First-principles data

We ran r²SCAN shifted to the HSE06 gap on Ca7CrN6 (Pbcn) and found that its calculated onset above band gap is 0.15 eV, its onset of direct absorption at 10 per μm is 1.99 eV, its direct absorption at 589 nm is 13 per μm and its efficiency of an ideal solar cell 0.5 μm thick by direct absorption is 23.0 %.

We ran r²SCAN+rVV10 shifted to the HSE06 gap on thallium bismuth telluride (TlBiTe2) (No. 166) and found that its calculated onset above band gap is 0.41 eV, its onset of direct absorption at 10 per μm is 1.48 eV, its direct absorption at 589 nm is 77 per μm and its efficiency of an ideal solar cell 0.5 μm thick by direct absorption is 17.4 %.

When Ca3SbP (No. 12) is calculated with r²SCAN+rVV10 shifted to the HSE06 gap, the calculated onset above band gap is 0.86 eV, the onset of direct absorption at 10 per μm is 2.44 eV, the direct absorption at 589 nm is 0.84 per μm and the efficiency of an ideal solar cell 0.5 μm thick by direct absorption is 10.9 %.

When silver bismuth telluride (Ag5BiTe4) (No. 59) is calculated with r²SCAN shifted to the HSE06 gap+SOC, the calculated onset above band gap is 0.31 eV, the onset of direct absorption at 10 per μm is 1.22 eV, the direct absorption at 589 nm is 44 per μm and the efficiency of an ideal solar cell 0.5 μm thick by direct absorption is 7.3 %.

We ran r²SCAN+rVV10 shifted to the HSE06 gap on barium palladium arsenide (Ba3PdAs2) (No. 62) and found that its calculated onset above band gap is 0.11 eV, its onset of direct absorption at 10 per μm is 1.69 eV, its direct absorption at 589 nm is 19 per μm and its efficiency of an ideal solar cell 0.5 μm thick by direct absorption is 23.7 %.

We ran r²SCAN+U shifted to the HSE06 gap on Rb2WClF6 (No. 1) and found that its calculated onset above band gap is 0.37 eV, its onset of direct absorption at 10 per μm is 6.39 eV, its direct absorption at 589 nm is 0.00 per μm and its efficiency of an ideal solar cell 0.5 μm thick by direct absorption is 7.9 %.

We ran r²SCAN+rVV10 shifted to the HSE06 gap on indium telluride (InTe) (No. 166) and found that its calculated onset above band gap is 0.24 eV, its onset of direct absorption at 10 per μm is 2.42 eV, its direct absorption at 589 nm is 3.2 per μm and its efficiency of an ideal solar cell 0.5 μm thick by direct absorption is 23.8 %.

When thallium cerium bismuth sulfide (Tl3Ce2BiS6) (No. 12) is calculated with r²SCAN+rVV10 shifted to the HSE06 gap, the calculated onset above band gap is 1.21 eV, the onset of direct absorption at 10 per μm is 4.34 eV, the direct absorption at 589 nm is 0.00 per μm and the efficiency of an ideal solar cell 0.5 μm thick by direct absorption is 3.8 %.

When VCrAl (C2/m) is calculated with r²SCAN shifted to the HSE06 gap, the calculated onset above band gap is 0.16 eV, the onset of direct absorption at 10 per μm is 0.99 eV, the direct absorption at 589 nm is 55 per μm and the efficiency of an ideal solar cell 0.5 μm thick by direct absorption is 17.8 %.

When lanthanum chromium iridium oxide (LaCrIrO6) (No. 163) is calculated with r²SCAN+U shifted to the HSE06 gap, the calculated onset above band gap is 0.34 eV, the onset of direct absorption at 10 per μm is 1.72 eV, the direct absorption at 589 nm is 45 per μm and the efficiency of an ideal solar cell 0.5 μm thick by direct absorption is 22.1 %.

When Sr3Ce2ZrP6 (C2/m) is calculated with r²SCAN+rVV10 shifted to the HSE06 gap, the calculated onset above band gap is 0.54 eV, the onset of direct absorption at 10 per μm is 1.38 eV, the direct absorption at 589 nm is 57 per μm and the efficiency of an ideal solar cell 0.5 μm thick by direct absorption is 15.2 %.

We ran r²SCAN+rVV10 shifted to the HSE06 gap on Y3AsSe6 (No. 36) and found that its calculated onset above band gap is 0.18 eV, its onset of direct absorption at 10 per μm is 2.15 eV, its direct absorption at 589 nm is 7.8 per μm and its efficiency of an ideal solar cell 0.5 μm thick by direct absorption is 23.8 %.

When AgVICl6 (No. 1) is calculated with r²SCAN+rVV10 shifted to the HSE06 gap, the calculated onset above band gap is 0.12 eV, the onset of direct absorption at 10 per μm is 2.66 eV, the direct absorption at 589 nm is 4.4 per μm and the efficiency of an ideal solar cell 0.5 μm thick by direct absorption is 21.1 %.

When BaAgSeBr (R-3m) is calculated with r²SCAN+rVV10 shifted to the HSE06 gap, the calculated onset above band gap is 0.01 eV, the onset of direct absorption at 10 per μm is 3.41 eV, the direct absorption at 589 nm is 0.00 per μm and the efficiency of an ideal solar cell 0.5 μm thick by direct absorption is 12.3 %.

We ran r²SCAN+rVV10 shifted to the HSE06 gap on ZrSeSBr2 (No. 2) and found that its calculated onset above band gap is 0.18 eV, its onset of direct absorption at 10 per μm is 3.51 eV, its direct absorption at 589 nm is 0.00 per μm and its efficiency of an ideal solar cell 0.5 μm thick by direct absorption is 14.5 %.

When KAcCu2H6 (C2/c) is calculated with r²SCAN shifted to the HSE06 gap, the calculated onset above band gap is 0.65 eV, the onset of direct absorption at 10 per μm is 3.32 eV, the direct absorption at 589 nm is 0.00 per μm and the efficiency of an ideal solar cell 0.5 μm thick by direct absorption is 5.9 %.